1. tetragonal Pd2SrGeP [I4mm]: PBEsol+DMFT largest lasting moment of a d shell in the paramagnet 0.023 μB, largest instantaneous moment of a d shell 0.704 μB, mass enhancement of the quasiparticles 1.016
2. Pb3TaTi2O9 [P-3m1]: PBEsol+DMFT largest lasting moment of a d shell in the paramagnet 0.189 μB, largest instantaneous moment of a d shell 1.248 μB, mass enhancement of the quasiparticles 1.313